tetragonal Au$_{2}$AgMg in I-4m2, no. 119
functional: r²SCAN
nearest-neighbour Ag–Au distance: 2.88 Å
nearest-neighbour Mg–Au distance: 2.88 Å

Al2(SeO4)3 in Pbcn
functional: r²SCAN
nearest-neighbour Se–O distance: 1.62 Å
nearest-neighbour Al–O distance: 1.88 Å

Ca2PdCu4Ga3 in P-4m2
functional: r²SCAN
nearest-neighbour Cu–Ga distance: 2.41 Å
nearest-neighbour Pd–Cu distance: 2.53 Å
nearest-neighbour Ca–Cu distance: 3.08 Å

monoclinic C$_{7}$H$_{5}$BrO$_{2}$ in C2/c, no. 15
functional: r2SCAN+rVV10
nearest-neighbour H–O distance: 1.01 Å
nearest-neighbour C–H distance: 1.08 Å
nearest-neighbour C–O distance: 1.23 Å
C–C nearest-neighbor distance: 1.38 Å
nearest-neighbour C–Br distance: 1.90 Å

monoclinic ZrPbK$_{2}$Te$_{4}$ in P2/m, no. 10
functional: r2SCAN+rVV10
nearest-neighbour Zr–Te distance: 2.91 Å
nearest-neighbour Pb–Te distance: 3.18 Å
nearest-neighbour K–Te distance: 3.39 Å

hexagonal ZnSrGe in P6$_{3}$/mmc, no. 194
functional: r²SCAN
nearest-neighbour Zn–Ge distance: 2.49 Å
nearest-neighbour Sr–Ge distance: 3.36 Å
nearest-neighbour Sr–Zn distance: 3.38 Å

triclinic PuScBr$_{4}$ in P-1, no. 2
functional: r2SCAN+rVV10
nearest-neighbour Sc–Br distance: 2.73 Å
nearest-neighbour Pu–Br distance: 2.94 Å

trigonal Sc$_{3}$SeI$_{4}$Br$_{3}$ in P3m1, no. 156
functional: r2SCAN+rVV10
nearest-neighbour Sc–Se distance: 2.61 Å
nearest-neighbour Sc–Br distance: 2.66 Å
nearest-neighbour Sc–I distance: 2.88 Å

hexagonal AuRbF$_{2}$ in P6$_{3}$/mmc, no. 194
functional: r²SCAN
nearest-neighbour Au–F distance: 1.98 Å
nearest-neighbour Rb–F distance: 2.78 Å

BaSr2Au2 in P4/mbm
functional: r²SCAN
Au–Au nearest-neighbor distance: 3.03 Å
nearest-neighbour Ba–Au distance: 3.36 Å
nearest-neighbour Sr–Au distance: 3.37 Å

tetragonal Ti$_{2}$CeBaO$_{5}$ in P4/mmm, no. 123
functional: r2SCAN+U
nearest-neighbour Ti–O distance: 1.99 Å
nearest-neighbour Ce–O distance: 2.60 Å
nearest-neighbour Ba–O distance: 2.81 Å

SrCu2P2 in P4/nmm
functional: r²SCAN
nearest-neighbour Cu–P distance: 2.39 Å
nearest-neighbour Sr–P distance: 3.16 Å

Li3OsH7 in Cm
functional: r²SCAN
nearest-neighbour Os–H distance: 1.65 Å
nearest-neighbour Li–H distance: 1.84 Å

tetragonal AgPtBa$_{2}$N in P4/mmm, no. 123
functional: r2SCAN+rVV10
nearest-neighbour Pt–N distance: 1.91 Å
nearest-neighbour Ba–N distance: 2.87 Å
nearest-neighbour Ba–Ag distance: 3.45 Å

monoclinic Pd$_{4}$P in Pm, no. 6
functional: r²SCAN
nearest-neighbour Pd–P distance: 2.27 Å

tetragonal Mo$_{4}$Sc in I4/m, no. 87
functional: r²SCAN
Mo–Mo nearest-neighbor distance: 2.72 Å
nearest-neighbour Sc–Mo distance: 2.85 Å